First-principles data

LAK ΔSCF on r2SCAN geometries run on TaN(001)/amorphous HfO2/TaN(001), Ta atom (bonded to 6 N at 2.16 to 2.37 Å; 4.4 Å into the electrode from the electrode's outer plane) in a stack (remark: atoms' shifts narrowly missed their lab check; one small model of the interface) finished: difference of the Ta 4f binding energy from that of gaseous TaF5 (the solid's counted from the Fermi level, and the gas's from the vacuum level) = -11.70 eV, core-level Ta 4f binding-energy shift (relative to the mean line inside the electrode) = -0.04 eV